First-principles data

According to r2SCAN, tetragonal Al3InP2Sb2 (#115) has a lowest optical phonon at the zone centre (negative if imaginary) of 61.77 cm⁻¹.

According to HSEsol, tetragonal Ag2RuSc3 (#123) has a lowest optical phonon at the zone centre (negative if imaginary) of 79.63 cm⁻¹.

At the PBEsol level, Pb5S4Te (R-3m) shows a lowest optical phonon at the zone centre (negative if imaginary) of 31.15 cm⁻¹.

According to r2SCAN, rhombohedral SrB2PtO6 (#148) (under 2 GPa) has a lowest optical phonon at the zone centre (negative if imaginary) of 123.7 cm⁻¹, a mean electronic relative permittivity of 4.098, a long-wavelength refractive index (mean over directions) of 2.024 and a birefringence (extraordinary less ordinary index) of -0.351.